At the DFT-PBEsol level, ZnO in the B4 (wurtzite) structure (ε = +3% (biaxial), (0001) film, collective wurtzite-to-wurtzite inversion via the layered-hexagonal geometry) shows a spontaneous polarization P_s (half the switched charge along c) of 73.2 μC/cm2.